Relaxed structures from a DFT study of Mn on Ge's site at the Lomer edge dislocation in Ge (Fd-3m)

They can include metastable forms and reference structures, such as a clean host or a free molecule. Learned potentials proposed many of the starting structures, and made any amorphous part.

The defect in the dipole's cell (Ge559Mn, charge -1, net moment 4 μB), relaxed in r2SCAN:
560
Lattice="19.962 -20.1924 -2.0262 19.9653 20.1924 1.9898 0 0 16.0607" pbc="T T T"
Ge 20.046 -18.035 -0.016
Ge 18.164 -16.554 -0.016
Ge 22.151 -16.588 -0.02
Ge 20.49 -12.267 -0.018
Ge 24.504 -12.261 -0.023
Ge 16.584 -12.215 -0.012
Ge 12.655 -12.093 -0.007
Ge 10.643 -10.768 -0.005
Ge 14.659 -10.768 -0.01
Ge 18.557 -10.794 -0.015
Ge 22.5 -10.812 -0.022
Ge 26.571 -10.832 -0.024
Ge 8.648 -6.774 -0.004
Ge 12.641 -6.773 -0.008
Ge 16.517 -6.608 -0.012
Ge 20.395 -6.484 -0.02
Ge 24.437 -6.43 -0.028
Ge 28.578 -6.262 -0.016
Ge 32.682 -6.322 -0.044
Ge 10.644 -5.475 -0.006
Ge 6.785 -5.265 -0.004
Ge 14.505 -5.265 -0.009
Ge 18.352 -5.054 -0.015
Ge 22.336 -5.022 -0.019
Ge 34.835 -4.96 -0.029
Ge 26.399 -4.91 0.005
Ge 30.675 -4.768 0.013
Ge 9.397 -1.31 -0.007
Ge 11.889 -1.31 -0.007
Ge 5.638 -0.819 -0.002
Ge 15.644 -0.818 -0.014
Ge 1.608 -0.744 0
Ge 19.671 -0.74 -0.017
Ge 23.701 -0.676 -0.02
Ge 37.497 -0.693 -0.033
Ge 27.7 -0.588 0.009
Ge 33.393 -0.572 -0.016
Ge 19.685 -19.444 1.992
Ge 22.335 -15.153 1.988
Ge 18.353 -15.134 1.991
Ge 20.391 -13.697 1.989
Ge 24.425 -13.73 1.984
Ge 16.511 -13.589 1.995
Ge 10.644 -9.43 2.002
Ge 14.661 -9.427 1.997
Ge 18.56 -9.397 1.992
Ge 22.506 -9.355 1.984
Ge 26.578 -9.322 1.981
Ge 30.612 -9.319 1.979
Ge 8.632 -8.105 2.004
Ge 12.656 -8.104 2
Ge 16.586 -7.98 1.996
Ge 20.489 -7.913 1.988
Ge 24.506 -7.897 1.98
Ge 28.59 -7.8 1.979
Ge 10.644 -4.173 2.001
Ge 6.873 -3.904 2.003
Ge 14.416 -3.904 1.999
Ge 18.16 -3.637 1.992
Ge 22.136 -3.583 1.984
Ge 35.009 -3.499 1.979
Ge 26.279 -3.352 1.953
Ge 30.714 -3.194 1.978
Ge 8.873 -2.598 2.001
Ge 12.415 -2.599 2
Ge 5.198 -2.218 2.006
Ge 16.089 -2.215 1.995
Ge 20.033 -2.148 1.991
Ge 24.048 -2.096 1.984
Ge 37.18 -2.117 1.975
Mn 28.411 -1.983 1.969
Ge 33.04 -2.021 1.98
Ge 8.274 1.976 2.003
Ge 13.011 1.976 1.996
Ge 4.106 2.116 2.007
Ge 17.178 2.117 1.993
Ge 21.197 2.161 1.99
Ge 25.138 2.216 1.992
Ge 36.057 2.213 1.977
Ge 28.826 2.584 1.993
Ge 32.363 2.575 1.987
Ge 10.641 3.246 1.999
Ge 6.302 3.501 2.002
Ge 14.981 3.5 1.996
Ge 19.095 3.605 1.993
Ge 23.076 3.645 1.991
Ge 26.826 3.894 1.988
Ge 34.367 3.887 1.982
Ge 30.599 4.159 1.988
Ge 8.621 7.839 2
Ge 12.67 7.835 1.997
Ge 16.754 7.922 1.995
Ge 20.763 7.923 1.991
Ge 24.667 7.978 1.988
Ge 28.596 8.099 1.987
Ge 10.647 9.348 1.999
Ge 14.688 9.346 1.996
Ge 18.755 9.373 1.994
Ge 22.696 9.398 1.989
Ge 26.592 9.423 1.988
Ge 24.74 13.583 1.987
Ge 16.84 13.739 1.992
Ge 20.868 13.7 1.991
Ge 22.905 15.135 1.99
Ge 18.93 15.159 1.993
Ge 26.416 -4.887 3.941
Ge 30.677 -4.764 3.947
Ge 27.723 -0.581 3.929
Ge 20.048 -18.034 3.999
Ge 18.166 -16.552 3.999
Ge 22.152 -16.588 3.995
Ge 20.491 -12.267 3.996
Ge 24.504 -12.261 3.991
Ge 16.584 -12.216 4.002
Ge 12.656 -12.093 4.007
Ge 10.644 -10.768 4.01
Ge 14.66 -10.768 4.005
Ge 18.557 -10.794 3.999
Ge 22.5 -10.812 3.99
Ge 26.571 -10.831 3.987
Ge 8.649 -6.774 4.012
Ge 12.642 -6.774 4.008
Ge 16.518 -6.61 4.005
Ge 20.398 -6.484 3.994
Ge 24.448 -6.414 3.978
Ge 28.583 -6.258 3.971
Ge 32.682 -6.32 4.001
Ge 10.645 -5.475 4.009
Ge 6.786 -5.266 4.011
Ge 14.507 -5.265 4.006
Ge 18.354 -5.054 4
Ge 22.338 -5.019 3.989
Ge 34.836 -4.96 3.985
Ge 9.398 -1.31 4.008
Ge 11.889 -1.31 4.008
Ge 5.638 -0.819 4.014
Ge 15.646 -0.818 4.002
Ge 1.608 -0.744 4.016
Ge 19.676 -0.739 3.999
Ge 23.713 -0.674 3.991
Ge 37.496 -0.693 3.982
Ge 33.39 -0.568 3.975
Ge 7.865 0.558 4.011
Ge 13.419 0.56 4.004
Ge 3.762 0.697 4.015
Ge 17.521 0.699 4
Ge 21.56 0.754 3.999
Ge 25.59 0.846 4.023
Ge 35.611 0.814 3.984
Ge 29.311 1.274 4.001
Ge 31.819 1.278 3.987
Ge 10.643 4.784 4.007
Ge 6.436 4.965 4.01
Ge 14.852 4.963 4.004
Ge 18.916 5.038 4
Ge 22.891 5.063 3.998
Ge 26.743 5.26 3.993
Ge 34.465 5.255 3.986
Ge 30.606 5.468 3.991
Ge 8.593 6.319 4.007
Ge 12.695 6.316 4.005
Ge 16.826 6.456 4.003
Ge 20.856 6.497 3.999
Ge 24.734 6.607 3.996
Ge 28.609 6.767 3.994
Ge 32.603 6.767 3.989
Ge 14.69 10.849 4.004
Ge 18.757 10.825 4.002
Ge 22.697 10.794 3.996
Ge 26.594 10.764 3.995
Ge 24.67 12.212 3.995
Ge 16.759 12.275 4.003
Ge 20.769 12.273 3.999
Ge 12.686 12.37 4.005
Ge 19.127 16.593 4.001
Ge 23.095 16.553 3.998
Ge 21.221 18.038 3.998
Ge 19.683 -19.443 6.007
Ge 22.335 -15.152 6.003
Ge 18.354 -15.134 6.006
Ge 20.392 -13.696 6.003
Ge 24.425 -13.73 5.998
Ge 16.512 -13.588 6.009
Ge 10.645 -9.431 6.018
Ge 14.66 -9.43 6.014
Ge 18.56 -9.398 6.007
Ge 22.506 -9.354 5.994
Ge 26.579 -9.321 5.991
Ge 30.61 -9.319 5.992
Ge 8.633 -8.106 6.02
Ge 12.657 -8.105 6.016
Ge 16.585 -7.982 6.013
Ge 20.488 -7.914 6.003
Ge 24.509 -7.896 5.987
Ge 28.589 -7.795 5.977
Ge 10.644 -4.173 6.016
Ge 6.87 -3.903 6.018
Ge 14.419 -3.903 6.014
Ge 18.169 -3.636 6.007
Ge 22.156 -3.588 5.999
Ge 26.284 -3.472 5.985
Ge 34.951 -3.493 5.991
Ge 30.601 -3.233 5.971
Ge 8.872 -2.598 6.016
Ge 12.416 -2.599 6.015
Ge 5.193 -2.218 6.021
Ge 16.094 -2.216 6.009
Ge 20.046 -2.149 6.005
Ge 24.073 -2.1 5.994
Ge 37.149 -2.111 5.989
Ge 32.974 -1.973 5.99
Ge 28.226 -1.909 5.978
Ge 8.274 1.976 6.018
Ge 13.011 1.976 6.012
Ge 4.106 2.116 6.022
Ge 17.179 2.117 6.008
Ge 21.198 2.163 6.005
Ge 25.126 2.239 6.012
Ge 36.059 2.215 5.989
Ge 28.834 2.6 5.997
Ge 32.37 2.58 5.986
Ge 10.642 3.246 6.014
Ge 6.303 3.501 6.017
Ge 14.982 3.5 6.012
Ge 19.095 3.605 6.009
Ge 23.068 3.659 6.015
Ge 26.829 3.901 6.003
Ge 34.372 3.891 5.992
Ge 30.608 4.169 5.999
Ge 8.621 7.84 6.014
Ge 12.67 7.835 6.013
Ge 16.754 7.922 6.011
Ge 20.763 7.924 6.006
Ge 24.666 7.98 6.002
Ge 28.596 8.099 6.001
Ge 10.647 9.348 6.011
Ge 14.688 9.347 6.013
Ge 18.755 9.374 6.01
Ge 22.695 9.4 6.005
Ge 26.593 9.423 6.004
Ge 24.741 13.582 6.003
Ge 16.841 13.739 6.014
Ge 20.868 13.7 6.008
Ge 22.906 15.134 6.005
Ge 18.931 15.159 6.008
Ge 20.048 -18.034 8.014
Ge 18.167 -16.551 8.014
Ge 22.152 -16.587 8.01
Ge 20.49 -12.267 8.01
Ge 24.504 -12.26 8.005
Ge 16.583 -12.218 8.019
Ge 12.655 -12.096 8.027
Ge 10.645 -10.768 8.027
Ge 14.659 -10.77 8.024
Ge 18.556 -10.795 8.015
Ge 22.5 -10.811 8.004
Ge 26.571 -10.831 8
Ge 8.647 -6.774 8.027
Ge 12.641 -6.773 8.023
Ge 16.517 -6.609 8.019
Ge 20.395 -6.486 8.01
Ge 24.431 -6.439 8.001
Ge 28.56 -6.293 7.998
Ge 32.659 -6.303 7.999
Ge 10.643 -5.475 8.024
Ge 6.783 -5.265 8.026
Ge 14.505 -5.265 8.021
Ge 18.353 -5.055 8.014
Ge 22.335 -5.026 8.006
Ge 34.818 -4.954 7.999
Ge 26.401 -4.94 7.992
Ge 30.61 -4.76 7.988
Ge 9.398 -1.309 8.024
Ge 11.89 -1.31 8.023
Ge 5.636 -0.82 8.029
Ge 15.65 -0.818 8.017
Ge 1.605 -0.745 8.03
Ge 19.683 -0.742 8.013
Ge 23.723 -0.69 8.006
Ge 37.492 -0.692 7.997
Ge 27.822 -0.554 8.012
Ge 33.385 -0.557 7.997
Ge 7.864 0.558 8.026
Ge 13.421 0.559 8.019
Ge 3.761 0.697 8.03
Ge 17.525 0.698 8.015
Ge 21.568 0.752 8.01
Ge 25.595 0.832 8.009
Ge 35.613 0.821 7.999
Ge 29.353 1.314 8.009
Ge 31.847 1.308 8.006
Ge 10.643 4.783 8.022
Ge 6.436 4.965 8.025
Ge 14.852 4.963 8.019
Ge 18.916 5.039 8.016
Ge 22.887 5.071 8.018
Ge 26.745 5.266 8.008
Ge 34.467 5.257 8
Ge 30.612 5.472 8.007
Ge 8.592 6.319 8.021
Ge 12.694 6.315 8.02
Ge 16.826 6.456 8.019
Ge 20.853 6.503 8.018
Ge 24.734 6.61 8.012
Ge 28.613 6.769 8.01
Ge 32.607 6.771 8.006
Ge 14.693 10.843 8.026
Ge 18.757 10.825 8.018
Ge 22.698 10.794 8.013
Ge 26.595 10.763 8.011
Ge 24.671 12.211 8.011
Ge 16.759 12.273 8.019
Ge 20.77 12.272 8.015
Ge 12.689 12.359 8.024
Ge 19.104 16.594 8.016
Ge 23.086 16.553 8.013
Ge 21.208 18.039 8.013
Ge 19.683 -19.443 10.022
Ge 22.336 -15.152 10.018
Ge 18.354 -15.134 10.023
Ge 20.392 -13.696 10.018
Ge 24.425 -13.729 10.014
Ge 16.512 -13.588 10.029
Ge 10.644 -9.43 10.034
Ge 14.66 -9.427 10.03
Ge 18.558 -9.398 10.023
Ge 22.501 -9.362 10.014
Ge 26.573 -9.331 10.011
Ge 30.607 -9.324 10.009
Ge 8.632 -8.105 10.034
Ge 12.656 -8.104 10.031
Ge 16.585 -7.98 10.027
Ge 20.486 -7.916 10.018
Ge 24.5 -7.91 10.01
Ge 28.583 -7.811 10.009
Ge 10.644 -4.172 10.031
Ge 6.87 -3.903 10.033
Ge 14.419 -3.903 10.029
Ge 18.171 -3.637 10.022
Ge 22.156 -3.594 10.016
Ge 26.273 -3.488 10.007
Ge 34.948 -3.494 10.009
Ge 30.609 -3.239 10.01
Ge 8.871 -2.597 10.031
Ge 12.416 -2.599 10.031
Ge 5.192 -2.218 10.036
Ge 16.095 -2.216 10.025
Ge 20.048 -2.15 10.021
Ge 24.071 -2.104 10.015
Ge 37.147 -2.11 10.005
Ge 28.241 -1.96 10.011
Ge 32.976 -1.968 10.009
Ge 8.274 1.976 10.033
Ge 13.012 1.975 10.026
Ge 4.106 2.116 10.037
Ge 17.182 2.116 10.022
Ge 21.203 2.158 10.019
Ge 25.146 2.224 10.016
Ge 36.06 2.218 10.007
Ge 28.835 2.605 10.015
Ge 32.378 2.593 10.016
Ge 10.642 3.246 10.029
Ge 6.302 3.501 10.032
Ge 14.983 3.499 10.027
Ge 19.099 3.603 10.022
Ge 23.077 3.648 10.02
Ge 26.831 3.905 10.018
Ge 34.379 3.9 10.012
Ge 30.61 4.174 10.018
Ge 8.62 7.839 10.029
Ge 12.669 7.835 10.028
Ge 16.754 7.92 10.029
Ge 20.76 7.929 10.023
Ge 24.668 7.98 10.02
Ge 28.598 8.098 10.019
Ge 10.644 9.348 10.026
Ge 14.688 9.343 10.03
Ge 18.753 9.375 10.026
Ge 22.696 9.399 10.021
Ge 26.595 9.423 10.02
Ge 24.738 13.583 10.018
Ge 16.829 13.742 10.026
Ge 20.862 13.701 10.023
Ge 22.901 15.135 10.02
Ge 18.921 15.16 10.023
Ge 20.047 -18.034 12.03
Ge 18.166 -16.552 12.03
Ge 22.152 -16.587 12.026
Ge 20.489 -12.269 12.027
Ge 24.503 -12.261 12.023
Ge 16.584 -12.216 12.036
Ge 12.655 -12.093 12.042
Ge 10.643 -10.768 12.042
Ge 14.659 -10.769 12.037
Ge 18.556 -10.794 12.031
Ge 22.498 -10.815 12.023
Ge 26.571 -10.833 12.023
Ge 8.647 -6.773 12.042
Ge 12.641 -6.772 12.038
Ge 16.517 -6.608 12.034
Ge 20.394 -6.487 12.026
Ge 24.429 -6.444 12.018
Ge 28.559 -6.295 12.02
Ge 32.659 -6.304 12.02
Ge 10.643 -5.474 12.039
Ge 6.783 -5.265 12.041
Ge 14.505 -5.265 12.037
Ge 18.353 -5.055 12.03
Ge 22.334 -5.027 12.025
Ge 34.818 -4.954 12.018
Ge 26.397 -4.945 12.019
Ge 30.609 -4.761 12.029
Ge 9.397 -1.309 12.039
Ge 11.89 -1.31 12.038
Ge 5.636 -0.82 12.044
Ge 15.649 -0.818 12.032
Ge 1.605 -0.745 12.046
Ge 19.682 -0.742 12.029
Ge 23.721 -0.691 12.026
Ge 37.492 -0.692 12.013
Ge 27.819 -0.555 12.011
Ge 33.386 -0.559 12.021
Ge 7.864 0.558 12.041
Ge 13.42 0.559 12.034
Ge 3.76 0.697 12.045
Ge 17.525 0.698 12.03
Ge 21.566 0.753 12.027
Ge 25.593 0.831 12.023
Ge 35.613 0.821 12.015
Ge 29.354 1.31 12.022
Ge 31.848 1.306 12.024
Ge 10.643 4.783 12.036
Ge 6.436 4.965 12.04
Ge 14.851 4.963 12.033
Ge 18.917 5.036 12.029
Ge 22.888 5.069 12.023
Ge 26.746 5.261 12.028
Ge 34.466 5.255 12.024
Ge 30.606 5.463 12.033
Ge 8.592 6.318 12.037
Ge 12.693 6.315 12.035
Ge 16.828 6.452 12.033
Ge 20.854 6.5 12.027
Ge 24.736 6.607 12.028
Ge 28.613 6.767 12.029
Ge 32.604 6.765 12.027
Ge 18.753 10.827 12.033
Ge 22.695 10.795 12.027
Ge 26.593 10.765 12.026
Ge 14.684 10.852 12.035
Ge 24.669 12.212 12.026
Ge 16.753 12.276 12.034
Ge 20.766 12.274 12.029
Ge 12.672 12.375 12.035
Ge 19.101 16.594 12.031
Ge 23.084 16.553 12.028
Ge 21.206 18.039 12.028
Ge 19.685 -19.444 14.037
Ge 22.335 -15.153 14.034
Ge 18.353 -15.135 14.039
Ge 20.391 -13.697 14.035
Ge 24.424 -13.73 14.03
Ge 16.511 -13.589 14.043
Ge 10.644 -9.43 14.048
Ge 14.66 -9.427 14.044
Ge 18.559 -9.398 14.039
Ge 22.502 -9.36 14.03
Ge 26.578 -9.324 14.03
Ge 30.61 -9.321 14.027
Ge 8.632 -8.105 14.049
Ge 12.656 -8.104 14.045
Ge 16.585 -7.98 14.042
Ge 20.487 -7.915 14.035
Ge 24.502 -7.906 14.03
Ge 28.588 -7.797 14.041
Ge 10.643 -4.172 14.047
Ge 6.87 -3.903 14.049
Ge 14.418 -3.903 14.044
Ge 18.168 -3.636 14.037
Ge 22.153 -3.59 14.032
Ge 26.275 -3.486 14.026
Ge 34.952 -3.493 14.027
Ge 8.871 -2.597 14.046
Ge 12.416 -2.599 14.046
Ge 16.093 -2.216 14.04
Ge 20.044 -2.15 14.038
Ge 24.07 -2.102 14.038
Ge 37.149 -2.111 14.02
Ge 32.974 -1.974 14.029
Ge 28.22 -1.927 14.038
Ge 8.274 1.976 14.048
Ge 13.011 1.975 14.041
Ge 17.178 2.117 14.037
Ge 21.195 2.162 14.033
Ge 25.126 2.236 14.02
Ge 36.059 2.214 14.025
Ge 28.829 2.579 14.042
Ge 32.37 2.574 14.048
Ge 10.641 3.246 14.044
Ge 6.302 3.502 14.047
Ge 14.981 3.5 14.041
Ge 19.094 3.605 14.037
Ge 23.066 3.656 14.028
Ge 26.833 3.895 14.037
Ge 34.371 3.89 14.033
Ge 30.603 4.157 14.045
Ge 8.62 7.838 14.045
Ge 12.669 7.835 14.043
Ge 16.755 7.919 14.038
Ge 20.763 7.923 14.036
Ge 24.667 7.979 14.035
Ge 28.596 8.099 14.035
Ge 10.644 9.347 14.046
Ge 14.689 9.342 14.038
Ge 18.755 9.372 14.038
Ge 22.695 9.399 14.034
Ge 26.592 9.423 14.034
Ge 24.737 13.583 14.033
Ge 16.829 13.743 14.041
Ge 20.862 13.701 14.038
Ge 22.901 15.135 14.035
Ge 18.921 15.16 14.039
Ge 30.602 -3.238 14.05
Ge 5.193 -2.218 14.051
Ge 4.106 2.116 14.052
Ge 13.418 0.559 16.049
Ge 17.518 0.699 16.045
Ge 21.553 0.755 16.04
Ge 25.575 0.847 16.018
Ge 35.612 0.813 16.03
Ge 31.823 1.273 16.049
Ge 14.851 4.962 16.049
Ge 18.915 5.038 16.045
Ge 22.891 5.062 16.043
Ge 26.743 5.259 16.043
Ge 34.465 5.255 16.038
Ge 30.605 5.467 16.045
Ge 16.826 6.456 16.048
Ge 20.856 6.497 16.044
Ge 24.734 6.606 16.041
Ge 28.608 6.767 16.042
Ge 32.603 6.766 16.038
Ge 14.693 10.842 16.043
Ge 18.758 10.823 16.045
Ge 22.697 10.793 16.041
Ge 26.594 10.764 16.041
Ge 24.67 12.211 16.04
Ge 16.759 12.272 16.047
Ge 20.769 12.272 16.044
Ge 12.688 12.358 16.046
Ge 19.104 16.594 16.047
Ge 23.085 16.553 16.044
Ge 21.208 18.039 16.043
Ge 7.865 0.559 16.056
Ge 3.762 0.697 16.06
Ge 29.311 1.259 16.057
Ge 10.643 4.783 16.052
Ge 6.436 4.965 16.056
Ge 8.592 6.318 16.053
Ge 12.694 6.315 16.05
